Simulation summary

DFT-PBEsol gives TaTiN2 (space group P-6) (-0.75% biaxial strain in the (0001) plane) a density of states within about 0.4 eV of the Fermi level of 0.341 states/eV per atom, an energy relative to the unstrained cell of 2.440 meV/atom and a mean in-plane stress, positive in tension of -4.808 GPa.